DFT results

Formula & System & Functional & Remark & Result \\
\hline
AlCl3 adsorbed at the bare (100) facet of TiC & molecular adsorption, coverage 0.82 nm⁻² & rev-vdW-DF2 & the same calculation in r2SCAN+rVV10 missed its lab check & energy of adsorption from half an isolated Al$_{2}$Cl$_{6}$ molecule -1.70 eV \\
AlCl3 on rutile TiO2(110) with a chlorinated surface of 2.6 terminal and 2.6 bridging Cl per nm² & molecular adsorption, coverage 0.87 nm⁻² & RPBE-D3//r²SCAN+rVV10 & not checked against measurements; depends on the slab's thickness & energy of adsorption from half an isolated Al$_{2}$Cl$_{6}$ molecule -0.80 eV \\
one O2 molecule on free-standing pristine graphene & - & RPBE-D3(0) on r²SCAN+rVV10 geometries & r2SCAN+rVV10 missed its lab check on the few such cases measured & ΔE$_{ads}$ in the physisorption well (negative when bound) -0.099 eV \\
atomic S adsorbate on the Rh(111) slab & 1.8 S atoms/nm², most stable site & r²SCAN+rVV10 on rescaled rev-vdW-DF2 geometries & the same calculation in rev-vdW-DF2 missed its lab check on pure metals; the slab may have a lower magnetic state & adsorption energy of S relative to H$_{2}$S(g) − H$_{2}$(g) (negative = exothermic) -2.51 eV \\
AlN(0001)-2×2, N adatom structure, H-covered & reaction InCH3(g) → InCH3* (adsorption of a growth species), 1.00 nm² cell & HSE06-D3(BJ)//r²SCAN+rVV10 & not checked against measurements; a bond of the slab itself opens & E$_{ads}$ (negative for exothermic adsorption) -1.66 eV \\
isolated Ar atom on suspended pristine monolayer h-BN & - & r²SCAN+rVV10 & r2SCAN+rVV10 missed its lab check on the few such cases measured & ΔE$_{ads}$ in the physisorption well (negative when bound) -0.096 eV \\
AlCl3 on an unpassivated rutile SnO2(110) surface & molecular adsorption, coverage 0.78 nm⁻² & r²SCAN+rVV10 & not checked against measurements; partly dissociated, with a bond stretched by over 18%; depends on the slab's thickness & energy of adsorption from half an isolated Al$_{2}$Cl$_{6}$ molecule -2.75 eV \\
atomic C adsorbate on the Ta(110) slab & 1.6 C atoms/nm², most stable site & r²SCAN+rVV10 on rescaled rev-vdW-DF2 geometries & the same calculation in rev-vdW-DF2 missed its lab check on pure metals & energy change for decomposition of gaseous CH$_{4}$ into adsorbed C and 2 H$_{2}$(g) (negative if energy is released) -0.04 eV \\
atomic Cl on the Si-terminated C54-TiSi2(111) surface & axes a < b < c, 1.5 Cl atoms/nm², most stable site & r²SCAN+rVV10 on rescaled rev-vdW-DF2 geometries & the same calculation in rev-vdW-DF2 missed its lab check on pure metals; the clean surface is partly reconstructed & adsorption energy (Cl taken from gaseous HCl minus ½ H2, negative if exothermic) -1.00 eV \\
AlCl3 adsorbed at the bare (10-10) facet of GaN & molecular adsorption, coverage 1.01 nm⁻² & rev-vdW-DF2//r²SCAN+rVV10 & not checked against measurements; at best metastable, as a reacted form is lower in r2SCAN+rVV10 & energy of adsorption from half an isolated Al$_{2}$Cl$_{6}$ molecule -2.49 eV \\
dimethylaluminium chloride on Si(111) terminated by one Cl per top-layer Si atom & coverage 0.87 per nm², intact & rev-vdW-DF2//r²SCAN+rVV10 & not checked against measurements & adsorption energy with respect to 1/2 (AlMe2Cl)2(g) 0.29 eV \\
one N2 molecule on free-standing monolayer h-BN with a triangular nine-atom hole (six B and three N) whose 9 rim atoms each carry one H & - & rev-vdW-DF2 on r²SCAN+rVV10 geometries & r2SCAN+rVV10 missed its lab check on the few such cases measured & ΔE$_{ads}$ in the physisorption well (negative when bound) -0.137 eV \\